Simulation summary

Task: estimate the DD-PBE0 on HSE06 geometries result for the C<sub>N</sub>–O<sub>N</sub> center in wurtzite aluminium nitride (charge -1, spin 1/2, about Cs symmetry, nucleus: N with 4 Al at 1.87 to 1.90 Å, 1.9 Å from the atom with the most spin, mean of 2 alike) (remark: this charge is never the stable one; the sign means little, as η is near 1).
Answer: e²Qq/h (¹⁴N) -0.16 MHz

Task: estimate the r²SCAN on HSE06 geometries result for the Pd<sub>Si</sub> defect in β-trisilicon tetranitride (charge +1, spin 1/2, about Cs symmetry, nucleus: N with 3 Si at 1.71 to 1.73 Å, 4.39 Å from the atom with the most spin).
Answer: e²Qq/h (¹⁴N) -1.88 MHz and atomic spin population (Voronoi partitioning) 0.033 electrons

Q: What does r²SCAN on HSE06 geometries give for the Al<sub>B</sub>–B<sub>N</sub> center in h-boron nitride (at the measured lattice, charge -1, spin 1/2, about Cs symmetry, nucleus: N with 3 B at 1.43 to 1.47 Å, 2.51 Å from the atom with the most spin, mean of 2 alike)?
A: The e²Qq/h (¹⁴N) is 0.52 MHz and the atomic spin population (Voronoi partitioning) is 0.037 electrons.

Task: estimate the HSE06 result for the Ir<sub>i</sub> defect in wurtzite gallium mononitride (charge +2, spin 1/2, about Cs symmetry, nucleus: N with 1 Ir at 1.74 Å and 2 Ga at 1.90 to 2.12 Å, 1.74 Å from the atom with the most spin) (remark: this charge is never the stable one; the sign means little, as η is near 1).
Answer: e²Qq/h (¹⁴N) -2.73 MHz and EFG asymmetry (V<sub>xx</sub> − V<sub>yy</sub>)/V<sub>zz</sub> 0.99

Q: What does r²SCAN on HSE06 geometries give for F on O's site next to N on O's site in monoclinic ZrO2 [P21/c] (charge +1, spin 1/2, on the O site with 3 Zr at a mean 2.09 Å and the O site with 3 Zr at a mean 2.09 Å, about C1 symmetry, nucleus: N with 3 Zr at 2.13 to 2.20 Å, part of the defect and with the most spin) (remark: this charge is never the stable one)?
A: The e²Qq/h (¹⁴N) is 6.27 MHz and the atomic spin population (Voronoi partitioning) is 0.834 electrons.